Simulation summary

compound, symmetry, system, theory, result
CaMg₂Ag (010) surface, No. 63, "outermost layer Ca, subsurface 2 Mg", r²SCAN, mean in-plane tensile surface stress 0.3 N/m
Sr₂Ag₂NiO₂Se₂ (001) surface, No. 139, "outermost layer half a plane of Ag, subsurface Se", r²SCAN, specific surface energy 0.83 J m-2